YRh2In in No. 225
functional: DFT-r2SCAN
remark: metallic, and in good metals electrons carry most of the heat
K/G: 2.40
longitudinal sound velocity: 4.83 km s⁻¹
speed of sound (transverse waves): 2.50 km s⁻¹
average sound speed v_avg: 2.80 km s⁻¹
characteristic Debye temperature Θ: 318 K
minimum lattice thermal conductivity: 0.80 W/mK